Crystal & Symmetry & Case & Method & Remark & Result \\
\hline
a-InGaZnO$_4$ (low density, 5.53 g/cc) & - & Ga atom (bonded to 4 O; 3.59 Å from the defect) at interstitial H (charge -1; as H on metal; nearest metals In at 2.0 Å, In at 2.0 Å, Zn at 2.4 Å, Zn at 2.9 Å and In at 3.1 Å) & r2SCAN & such values missed their lab check; a learned potential made the glass; usually not the lowest form at this charge & quadrupole coupling C_Q of ⁷¹Ga 12.4 MHz; field-gradient asymmetry η 0.55 \\
a shorted capacitor of polar (Pca21) Hf0.5Zr0.5O2 (111) between Au(111) electrodes & - & 6 cation planes thick, ordered alloy, fcc Au strained to fit the film, abrupt single-domain model, polarization counted from cubic fluorite, at the interface that the polarization points toward & r2SCAN+rVV10 & not checked against measurements; the electrode is strained by up to 7.2%; an electrode reconstructed & areal density of contacts from the film's Hf to the electrode's Au 6.6 per nm²; shortest length of contacts from the film's Hf to the electrode's Au 3.12 Å; mean length of contacts from the film's Hf to the electrode's Au 3.34 Å; areal density of contacts from the film's Zr to the electrode's Au 8.8 per nm²; shortest length of contacts from the film's Zr to the electrode's Au 3.16 Å; mean length of contacts from the film's Zr to the electrode's Au 3.26 Å \\
single Cu adatom at a close-packed Cu(100) step with Ta occupying half of the edge sites in alternation & - & - & transition-state theory on r2SCAN+rVV10 with PBEsol's prefactor & this method missed its lab check on barriers; the slab's magnetism may be an artefact; the added element's arrangement is assumed; the prefactor is assumed, and may be tenfold off & rate per path of descending the step by exchange (25 °C) 1.4e+10 s⁻¹; rate per path of descending the step by exchange (100 °C) 4.2e+10 s⁻¹; rate per path of descending the step by exchange (250 °C) 1.5e+11 s⁻¹ \\
H$_2$ adsorbed on the Ru(0001) surface precovered with 6.9 × 10^14 CH$_3$/cm² & - & 1.02 nm² cell & RPBE//rev-vdW-DF2 & the same calculation in rev-vdW-DF2 missed its lab check on clean surfaces & adsorption energy (negative if bound) -0.10 eV \\
adlayer of acac on Si-terminated PtSi(011) (axes b < a < c) & - & 1.58 nm² cell, acac: acetylacetonate & r2SCAN+rVV10//rev-vdW-DF2 & not checked against measurements; the surface itself rearranges; a forced packing, past saturation; may be too high, as it was run without spin & mean formation energy per adsorbate (5.1 per nm², against CH4(g), H2O(g) and H2(g)) 5.00 eV \\
an O vacancy with added NH near the interface of amorphous SiO2 on amorphous InGaZnO4 & - & 1.2 Å into the amorphous InGaZnO4 from interface 2 & HSE06 & one site in one model; the passivant doesn't stay bonded at the defect; this method missed its lab check & transition level above valence band of amorphous InGaZnO4 (+2/0) 1.07 eV \\
ionizing electron–Ni(CO)$_4$ collision producing Ni(CO)$_3$ + CO⁺ + 2e in the gas phase & - & - & PBE0-D3(BJ)//ωB97X-D3(BJ) & not checked against measurements & thermochemical threshold energy at 0 K 15.11 eV \\
As2Se3 & C2/m & Si on As's site, on the 4i site with 6 Se neighbours at a mean 2.68 Å, in the growth that favours it most, with chemical potentials relative to the elements of -1.1 eV for Si and 0 eV for As & r2SCAN+rVV10 with HSE06 band edges & not checked against measurements & formation energy with Fermi level at valence band top (charge +1) 0.14 eV; formation energy with Fermi level in mid gap 0.67 eV \\
surface reaction Al(CH$_3$CH(CH$_2$)CH$_3$)2I(ads) → Al(CH$_3$CH(CH$_2$)CH$_3$)I(ads) + CH$_3$CH(CH$_2$)CH$_3$(ads) on γ-TiAl(110) with Al termination & - & - & r2SCAN+rVV10//rev-vdW-DF2 & this method puts whole depositions too far uphill; the slab's lower magnetic state isn't used & reaction energy (each species adsorbed separately) -0.10 eV \\
OH-terminated amorphous TiO$_2$ (4.1 OH nm⁻²) & - & reaction O-H* + Ru(PhEt)(Et-chd) → O-Ru(Et-chd)(PhEt·H)* (Ru(PhEt)(Et-chd) = (1-ethyl-1,4-cyclohexadiene)(ethylbenzene)ruthenium), 1.46 nm² cell & HSE06-D3(BJ)//r2SCAN+rVV10 & r2SCAN+rVV10 missed its lab check on barriers; a higher saddle may lie on the way; a lower path may exist; crowded by its periodic images; one patch of a glass that a learned potential made; the saddle covers only part of the step & activation barrier (from the adsorbed state) 1.37 eV \\
the reaction MoCp(CO)2* → MoCp(CO)* + CO* on Mo(111) & - & - & harmonic transition-state theory on r2SCAN+rVV10//rev-vdW-DF2 & the same calculation in rev-vdW-DF2 missed its lab check on barriers; the saddle has no imaginary mode on a rigid slab & log10 of the forward rate constant in s⁻¹ (200 °C) 10.0; log10 of the forward rate constant in s⁻¹ (300 °C) 10.7; log10 of the forward rate constant in s⁻¹ (400 °C) 11.2; log10 of the backward rate constant in s⁻¹ (300 °C, per site at unit coverages) 8.8 \\
amorphous In-Ga-Zn-O (In:Ga:Zn = 2:1:1) & - & In atom (with a share of the trapped electrons; neighbours O at 2.04, 2.15, 2.28 and 2.29 Å; nearest metal In at 2.78 Å; 2.05 Å from the defect) at an O vacancy holding one H (charge -1; as H on metal; the missing O was bonded to 3 In and 1 Zn; nearest metals In at 2.0 Å, In at 2.1 Å, Zn at 2.3 Å, In at 2.5 Å and Zn at 3.3 Å) & r2SCAN & a learned potential made the glass; it may ionize in a larger cell; metals trap two of the electrons, and in HSE06 such forms are almost never as stable as charge +1; includes a lasting rearrangement of the glass & gain of s electrons in the atom's sphere (relative to the same atom without the defect) 0.13 \\